DFT results

## Y3TlZnAs4 [P-43m]
PET-OMat-S (machine-learned potential) results
compression modulus: 37 GPa

## In3Al2P4Sb [Cm]
DFT (PBEsol) results
compression modulus: 67 GPa

## MgCd2Zn2Te5 [Imm2]
SevenNet-l3i5 (machine-learned potential) results
compression modulus: 38 GPa

## PtBi2 [I4/mmm]
DFT (PBEsol) results
compression modulus: 65 GPa

## Cd3Zn2S3Se2 [R3m]
Stillinger-Weber (force field) results
compression modulus: 67 GPa

## Bh CoPt
DFT (PBEsol) results
compression modulus: 256 GPa

## In4AlGaP2As4 [P1]
DFT (PBEsol) results
compression modulus: 64 GPa

## InAl2GaAs3Sb [Cm]
SevenNet-l3i5+D3(BJ) (machine-learned potential) results
compression modulus: 60 GPa

## In3Ga3Te5Se [Pm]
SevenNet-l3i5 (machine-learned potential) results
compression modulus: 39 GPa

## Mo3InTe3 [P6_3/m]
PET-OMAD-S (machine-learned potential) results
compression modulus: 37 GPa

## SnSi7C8 [Cm]
GFN1-xTB (tight binding) results
compression modulus: 198 GPa

## Ba3EuO4 [Pm-3m]
DFT (PBE) results
compression modulus: 73 GPa

## NaCl-type cadmium(II) sulfide
MACE-MPA-0 (machine-learned potential) results
compression modulus: 71 GPa
observed: CdS (wurtzite, P63mc): bulk modulus 62.7 GPa

## Zn3CdTe2Se2 [Cmm2]
PET-OMAD-S (machine-learned potential) results
compression modulus: 52 GPa

## Pt2GeSi [Pmn2_1]
PET-OMAD-S (machine-learned potential) results
compression modulus: 175 GPa

## Cs2HI [P4/mbm]
BLYP results
compression modulus: 10 GPa

## K2PbPCl [Cmmm]
SevenNet-l3i5 (machine-learned potential) results
remark: doubtful: it relaxed to a cell whose proportions differ from the given one's by over 8%
compression modulus: 23 GPa

## In4P3As [I2_12_12_1]
DFT (PBE) results
compression modulus: 57 GPa

## Yb4SeS3 [Pm-3m]
DFT (r2SCAN) results
compression modulus: 64 GPa

## LiGaS2 (lithium gallium disulfide) [P-3m1]
PET-OMAD-S (machine-learned potential) results
compression modulus: 66 GPa

## Hg3Zn2SeTe4 [R3m]
Stillinger-Weber (force field) results
compression modulus: 48 GPa

## SiGe5N8 [I-4]
DFT (PBE) results
compression modulus: 193 GPa

## Pt2NiCd [C2/m]
PET-OMat-S (machine-learned potential) results
compression modulus: 173 GPa

## W4GaS8 [F-43m]
PET-OMat-S (machine-learned potential) results
compression modulus: 88 GPa

## Ta3Nb2C5 [C2/m]
SevenNet-l3i5 (machine-learned potential) results
compression modulus: 314 GPa

## W4Se5Te3 [P3m1]
PBE+D3(BJ) results
compression modulus: 55 GPa

## Na3LiH4 [Pm-3m]
DFT (PBEsol) results
compression modulus: 27 GPa

## Cd2Hg3ZnSe3Te3 [Cm]
Stillinger-Weber (force field) results
compression modulus: 50 GPa

## BaCaSn2O6 [Fm-3m]
DFT (PBEsol) results
compression modulus: 156 GPa

## LuSc5Ta2O14 [C2]
MACE-MPA-0 (machine-learned potential) results
compression modulus: 148 GPa

## WMoSi4 [Cmmm]
SevenNet-l3i5 (machine-learned potential) results
compression modulus: 214 GPa

## MgZnSnGeO6 [R3]
MACE-MPA-0 (machine-learned potential) results
compression modulus: 155 GPa